DFT results

Q: What does PW91 give for CoNiSi2 in P21, monoclinic (remark: doubtful: it includes the strain energy of another functional's geometry)?
A: The formation energy is -0.48 eV/atom.

Task: estimate the PET-MAD-S 1.6+D3(BJ) (machine-learned potential) result for CaCd2As2 in P-3m1, trigonal.
Answer: formation energy -0.76 eV/atom

Q: What does PET-MAD-S 1.6+D3(BJ) (machine-learned potential) give for a sheet of In4Te2SeS in Cm, monoclinic (thickness 1 layer)?
A: The formation energy is -0.49 eV/atom.

Task: estimate the SCAN result for IrRu3Se8 in R-3 (remark: doubtful: it includes the strain energy of another functional's geometry).
Answer: formation energy -0.44 eV/atom

Task: estimate the DFT (PBEsol) result for Ti5RuAl10 in P4mm, tetragonal.
Answer: formation energy -0.45 eV/atom

Task: estimate the SevenNet-l3i5 (machine-learned potential) result for TiCoBi in F-43m.
Answer: formation energy -0.29 eV/atom

Q: What does PBE+rVV10L give for 1T-HfS2 (remark: doubtful: it includes the strain energy of another functional's geometry)?
A: The formation energy is -1.64 eV/atom.

Task: estimate the PBE+D3 result for BaSrBi in Imm2, orthorhombic (remark: doubtful: it includes the strain energy of another functional's geometry).
Answer: formation energy -0.78 eV/atom

Task: estimate the MACE-MPA-0 (machine-learned potential) result for In4GaP3As2 in R3m, rhombohedral.
Answer: formation energy -0.24 eV/atom

Q: What does PW91 give for Ge3Sn5 in Cm, monoclinic (remark: doubtful: it includes the strain energy of another functional's geometry)?
A: The formation energy is 0.12 eV/atom.

Task: estimate the PET-OMat-S (machine-learned potential) result for Mg2MnB6 in C2/m, monoclinic.
Answer: formation energy -0.17 eV/atom

Task: estimate the DFT (LDA) result for hexagonal antiperovskite BiBa3N (remark: doubtful: it includes the strain energy of another functional's geometry).
Answer: formation energy -0.99 eV/atom

Q: What does DFT (PBE) give for Hf3Ge2 in P4/mbm (remark: doubtful: it includes the strain energy of another functional's geometry)?
A: The formation energy is -0.71 eV/atom.

Task: estimate the DFT (PBE) result for W2CSi in P-6m2 (remark: doubtful: it includes the strain energy of another functional's geometry).
Answer: formation energy 0.01 eV/atom

Q: What does PBE+D3(BJ) give for NbWS4 in Pmmn, orthorhombic?
A: The formation energy is -1.07 eV/atom.

Task: estimate the DFT (r2SCAN) result for Ge4Si3C in P3m1, trigonal.
Answer: formation energy 0.33 eV/atom